Calculated properties

MnZr2O5 (Cmcm) by r2SCAN+U => net spin moment 0.0 Bohr magnetons per atom
Sn2InAu2Si3 (P-3m1, trigonal) by r2SCAN => volumetric mass density 7.44 g/cm^3, formation energy ΔE_cp relative to the most competing phases 116 meV per atom, atomization energy per atom 3.72 eV atom⁻¹, density of states at the Fermi level 0.29 per eV per atom
ScTm3S6 (Ia-3, cubic) by r2SCAN => incompressibility 74 GPa
VTi4CaSr4N10 (P21/m, monoclinic), double counting: following, bands: pbesol, kelvin: 600 by PBEsol+DMFT at 600 K => magnetic-ion contribution to the states at the poorer edge of the DMFT gap (0 if there is no gap or a wide band sets it) 0.00 %
MnAuNbS4 (Imma) by r2SCAN+rVV10 => volumetric mass density 5.69 g/cm^3, formation energy ΔE_cp relative to the most competing phases 114 meV per atom, atomization energy per atom 4.54 eV atom⁻¹, density of states at the Fermi level 0.32 per eV per atom
V3TaAl6O16 (P-1, triclinic) by HSE06 => calculated E_g^dir 2.85 eV, volumetric mass density 5.14 g/cm^3, formation energy ΔE_cp relative to the most competing phases 45 meV per atom
Ti2ZnTe4 (Cm, monoclinic) by PBEsol+DMFT at 600 K with a fixed double counting => magnetic-ion contribution to the states at the poorer edge of the DMFT gap (0 if there is no gap or a wide band sets it) 0.00 %
AuCu4PO4 (P-1, triclinic) by r2SCAN+rVV10 => largest local moment 0.70 μB, μ_0M_s 0.00 T, absolute value of the spin polarization at E_F 0.00 %, energy of the lowest non-ferromagnetic order relative to the ferromagnetic state -12 meV per magnetic atom
CrPtYO5 (P212121, orthorhombic) by r2SCAN+U => calculated electronic band gap 1.9 eV
InMg4PSe4 (Pmn21, orthorhombic) by r2SCAN+rVV10 => calculated electronic band gap 1.4 eV
GeSb2Se6 (P-31m, trigonal) by r2SCAN+rVV10 => net spin moment 0.0 Bohr magnetons per atom
Mn6CoGe (Amm2) by r2SCAN => largest local moment 3.70 μB, μ_0M_s 0.90 T, absolute value of the spin polarization at E_F 3 %, energy of the lowest non-ferromagnetic order relative to the ferromagnetic state -104 meV per magnetic atom
cubic NiO by r2SCAN => net spin moment 0.0 Bohr magnetons per atom
Ca3Tl4O9 (Cm, monoclinic) by r2SCAN => volume 14 Å3/atom
BiPbCs (Pnma, orthorhombic) by HSE06 => calculated electronic band gap 1.3 eV
VTaI6 (P42/m, tetragonal) by r2SCAN+U+rVV10 => volume 38 Å3/atom
LiBSe2O8(110) slab (P-4, tetragonal) by r2SCAN => surface energy γ 0.4 J/m2
CsVF3 (R3m) by r2SCAN+U => volume 16 Å3/atom
TiNi3Te5 (P63mc, hexagonal) by r2SCAN+rVV10 => volume 20 Å3/atom
AuNiMn2(301) slab (I4/mmm, tetragonal) by r2SCAN => surface energy γ 1.6 J/m2
Fe2NbSb (P-4m2) by r2SCAN+rVV10 => volume 16 Å3/atom
BiNiY (P4/nmm, tetragonal) by r2SCAN => modulus of rigidity (G) 30 GPa, Young's modulus 79 GPa
SnGeC (P-1, triclinic) by r2SCAN => volume 22 Å3/atom
Sc2GeSb2S8 (C2/m, monoclinic) by HSE06+D3 => net spin moment 0.0 Bohr magnetons per atom
Fe7Nb2Hf4 (R-3m, rhombohedral), double counting: fixed, bands: r2scan, kelvin: 600 by r2SCAN+DMFT at 600 K with a fixed double counting => magnetic-ion contribution to the states at the poorer edge of the DMFT gap (0 if there is no gap or a wide band sets it) 0.00 %
In4C4PH12ClF12 (R3m, rhombohedral) by HSE06 => calculated electronic band gap 4.2 eV
Sn2PdNb2 (Imma, orthorhombic) by r2SCAN => volume 20 Å3/atom
Sb2SiTe5 (C2/c, monoclinic) by r2SCAN+rVV10 => volumetric mass density 5.85 g/cm^3, formation energy ΔE_cp relative to the most competing phases 16 meV per atom, atomization energy per atom 2.98 eV atom⁻¹, density of states at the Fermi level 0.35 per eV per atom
AlGeSiTe (P-3m1, trigonal) by r2SCAN+rVV10 => calculated E_g^dir 1.08 eV
WBi2Te5 (R-3m, rhombohedral) by r2SCAN+rVV10 (remark: the magnetic order is undecided) => largest local moment 1.88 μB, μ_0M_s 0.10 T, absolute value of the spin polarization at E_F 65 %, energy of the lowest non-ferromagnetic order relative to the ferromagnetic state 0.0 meV per magnetic atom
NaCuHfS3 (Cmcm) by r2SCAN => volumetric mass density 5.18 g/cm^3, formation energy ΔE_cp relative to the most competing phases 7 meV per atom, atomization energy per atom 4.76 eV atom⁻¹
CaAlO2 (Pbam) by r2SCAN => volume 13 Å3/atom